AM05 gives an As dopant on a P site in Nb4CoP [P4/mcc] (1 of 4 replaced) (remark: doubtful: it includes the strain energy of another functional's geometry) a ΔE_sub of 1.05 eV.
PET-OMat-S (machine-learned potential) predicts that Zr3Ni4Si2 [P-62m] (remark: without LO-TO splitting) has a highest-frequency Γ mode without LO–TO splitting of 374 cm-1.
r2SCAN+SOC predicts that a Si dopant on an Ag site in L12 Pt3Ag [Pm-3m] (1 of 8 replaced) has a ΔE_sub of -1.15 eV.
DFT (PBEsol) gives the (11-20) surface of Au4In2Sb [R-3m] (5.4 Å film) an average nearest-neighbour interatomic distance of 2.706 angstrom, a geometric slab thickness excluding atomic radii of 4.979 angstrom and a shortest interatomic distance of 2.625 angstrom.
HSE06 hybrid DFT gives the CsTaSBr4 (100) surface [C2] (film 5.6 angstroms in thickness) an electron affinity of 4.20 eV.
DFT (PBEsol) gives a neutral C monovacancy (next to 3 Hf and 3 Zr) in Hf2ZrC3 [C2/m] (24-atom host supercell, chemical potentials taken from the elemental phases) an E_form of 1.43 eV.
MACE-MPA-0+D3(BJ) (machine-learned potential) predicts that an As dopant on a Te site (site 2 of 2) in Mo2SSe2Te [Cm] (1 of 4 replaced) has a ΔE_sub of 0.46 eV.
HSE12s gives TiFeP [Pnma] a calculated band-gap energy of 0.00 eV.
PBEsol+DMFT predicts that La2Ni4AuSb3 [P-4m2] has a largest long-lived d-shell local moment in the paramagnetic state of 0.056 μB, a largest instantaneous d-electron local moment of 0.967 μB and a quasiparticle mass enhancement 1/Z of 1.240.
HSE06 hybrid DFT predicts that a Cl dopant on a B site in niobium diboride [P-3m1] (1 of 36 replaced) (remark: doubtful: it includes the strain energy of another functional's geometry) has a ΔE_sub of 9.08 eV.
DFT (PBEsol) predicts that the InSbO3 (11-20) surface [R3m] (film 8.9 angstroms in thickness) has an average nearest-neighbour interatomic distance of 2.006 angstrom, a geometric slab thickness excluding atomic radii of 8.544 angstrom and a shortest interatomic distance of 1.943 angstrom.
optB88-vdW predicts that an In dopant on a Sn site in ScPt9Sn2 [P4/mmm] (1 of 4 replaced) (remark: doubtful: it includes the strain energy of another functional's geometry) has a ΔE_sub of -0.63 eV.
PET-OMAD-S+D3(BJ) (machine-learned potential) predicts that KScSeTe [R3m] has a lowest q = 0 optical phonon frequency ν_opt (minus sign if imaginary) of 108.7 cm-1.
DFT (PBEsol) gives Ba8Pd3P [R-3m] a N(E) within ~0.4 eV of E_F of 0.795 states/eV per atom.
HSE06 hybrid DFT predicts that the Mg4Y5Zn (110) surface [P4/mmm] (film 10.3 angstroms in thickness) (remark: doubtful: it includes the strain energy of another functional's geometry) has a γ_surf of 1.06 J/m².
r2SCAN+SOC predicts that Au7CuSn8 [P-3m1] has a N(E) within ~0.4 eV of E_F of 0.339 states/eV per atom.
PBEsol+SOC predicts that GdTe2 [P4/nmm] has a magnetic moment of 2.30 μB per atom.
PET-OMat-S (machine-learned potential) gives Fe2Co3Ni2 [R3m] (remark: without LO-TO splitting) a highest-frequency Γ mode without LO–TO splitting of 283 cm-1.
PBEsol+DMFT gives V3Pd6CuAg2 [Cmmm] a largest long-lived d-shell local moment in the paramagnetic state of 0.862 μB, a largest instantaneous d-electron local moment of 2.140 μB and a quasiparticle mass enhancement 1/Z of 1.573.
MACE-MPA-0 (machine-learned potential) predicts that a neutral N monovacancy (site 2 of 4) in YScN2 [P2/m] (24-atom host supercell, chemical potentials taken from the elemental phases) has an E_form of 3.00 eV.
r2SCAN meta-GGA gives a neutral Ge interstitial in SnGe3C2 [P3m1] (24-atom cell, from the pure elements) an E_form of 3.64 eV.
HSE06 hybrid DFT gives the (100) surface of ZnVO3 [Pnma] (10.2 Å film) a magnetic moment of 0.20 μB per atom.
HSE06 hybrid DFT gives the ZnIn2GeN4 (100) surface [I-42m] (film 4.8 angstroms in thickness) (remark: doubtful: it includes the strain energy of another functional's geometry) a γ_surf of 2.60 J/m².
r2SCAN meta-GGA predicts that a (110)-oriented film of RhPt2Al3 (~8 Å thick, outermost Al replaced by Ti) has a N(E) within ~0.2 eV of E_F of 0.464 states/eV per atom.